1. orthorhombic Pd$_3$B (No. 62), Pt substitutional on Pd (13-fold site), substitution level 1/24: rev-vdW-DF2 density of states within about 0.4 eV of the Fermi level 0.394 states/eV per atom
2. tetragonal NiCo$_2$(100) surface (No. 139), 6.1 Å thick film: PBEsol net moment 1.39 μB per atom